Ba₂Al₄Si₃Ge (C222), substitutional Sn on the Si site (SnSi) (5-fold site), sublattice concentration 1/9 by DFT-HSE06 → substitution energy -0.2 eV
BeHgS₂ (P4̄m2) by DFT (LDA) → calculated widest gap near the Fermi level 0.997 eV, calculated gap between filled and empty levels 0.997 eV
AuBi, (110)-cut slab, thickness ≈ 10 Å by DFT-PBEsol → density of states within about 0.2 eV of the Fermi level 0.622 states/eV per atom
TaCrN (P31m) by PBEsol+DMFT → calculated band gap 0.0 eV
NbMoS₂Se₂ (Pm), substitutional P on the Se site (PSe) (site 4 of 4), sublattice concentration 1/8 by DFT-r2SCAN → density of states within about 0.4 eV of the Fermi level 0.350 states/eV per atom
Na2SnBr4 (Cmmm) by DFT-HSE06 → calculated widest gap near the Fermi level 3.375 eV, calculated gap between filled and empty levels 3.375 eV
Ga₂Al₂NP₃ (112̄0) (P3m1), t_film = 5.5 Å by DFT-PBEsol → ionization potential 5.6 eV
BaSrCdAs2 (Cmc21), (100) surface, 6.7 Å film by DFT-PBEsol → surface energy 0.9 J/m2
Ti2GaN (P63/mmc), Sn substituting for Ga, 1 in 8 by r²SCAN+rVV10 → substitution energy 0.4 eV
ZrSiS (P4/nmm), As substituting for Si, 1 in 8 by WC (remark: doubtful: it includes the strain energy of another functional's geometry) → substitution energy 0.2 eV
HfTaC₂ (101) (P4/nmm), t_film = 9.0 Å by HSE03 → work function 4.3 eV
ScSb₅Se₃Te₆ (P1), neutral Te on the Sb site (TeSb) (site 2 of 5), 30-atom simulation cell, with respect to the elemental phases by r²SCAN+D3(BJ) → formation energy 1.1 eV
iron diindium tetraselenide (FeIn₂Se₄) (I4̄2m), (101) surface plane, t_film = 15.4 Å by MS-B86bl → magnetic moment 0.6 μB/atom
zinc-blende cadmium(II) selenide (110), t_film = 4.3 Å by DFT-PBEsol → surface energy 0.3 J/m2
Ba₄PBiO (I4mm), neutral Bi on the P site (BiP), 35-atom simulation cell, with respect to the elemental phases by DFT-r2SCAN → formation energy 0.0 eV
Cs₄PtO₄ (I4/m) by DFT-PBEsol → lowest optical phonon at the zone centre (negative if imaginary) 58.32 cm⁻¹